Computed values

formula	space group	case	functional	remark	result
Cu3Al	P3m1	(11-20) surface, 5.3 Å film	HISS	-	electronic density of states near the Fermi level (within about 0.2 eV) 0.315 states/eV per atom
ThFe₄P₁₂	Im3̄	Th_Fe⁰, 34 atoms per supercell, pure elements as reference	GGA-PBEsol	-	formation energy E_f 6.91 eV
AgIn2PTe2	I-4m2	-	HSE	-	calculated Eg 0.69 eV
NiAs-type AlAs	P6₃/mmc	Si_Al, sublattice concentration 1/18	GGA-PBEsol	-	electronic density of states near the Fermi level (within about 0.4 eV) 0.224 states/eV per atom
Pt₈ZrSn₇	Pmm2	middle one of the dopant pairs	GGA-PBEsol	-	electronic density of states near the Fermi level (within about 0.4 eV) 0.376 states/eV per atom; pair binding energy (negative = bound) -0.007 eV
HfTa₂Nb₃C₆	P3m1	Ge_C (site 5 of 6), sublattice concentration 1/24	r²SCAN+rVV10+SOC	doubtful: it includes the strain energy of another functional's geometry	substitution energy 3.66 eV
Ti₅Ru₄Cu	P4/m	-	GGA-PBEsol	-	V/N 14.1 Å3/atom
Pt₄Ni(110)	I4/m	film thickness 12.9 Å	r²SCAN	-	surface energy γ 2.25 J/m2
Ir4Co2Ru3	Immm	-	PBEsol+DMFT	-	maximum long-time d-shell magnetic moment in the paramagnetic phase 0.293 μB; largest instantaneous d-shell moment m_inst 1.567 μB; quasiparticle mass renormalization 1.277
Fr2AgAuCl6	I4/mmm	(100) surface, 10.9 Å film	HISS	-	calculated Eg 2.69 eV
NbNi2	Fd-3m	Al substituting for Ni, 1 in 16	v2-sregTM	-	electronic density of states near the Fermi level (within about 0.4 eV) 1.360 states/eV per atom
CrIr₃	P6₃/mmc	-	SCAN+rVV10	-	V/N 13.0 Å3/atom
BaNiGe	P4/nmm	(100) surface, 10.3 Å film	GGA-PBEsol	-	electronic density of states near the Fermi level (within about 0.2 eV) 0.842 states/eV per atom
ordered In₀.₆Ga₀.₂Al₀.₂Sb(100)	Imm2	film thickness 4.5 Å	GGA-PBEsol	-	surface energy γ 0.42 J/m2
Sc₂Fe₂CSn₂	C2/m	-	HSE	-	calculated Eg 0.00 eV
RbTlAu₂I₄(010)	I222	film thickness 4.3 Å	r²SCAN+rVV10	-	E_vac − E_VBM 5.89 eV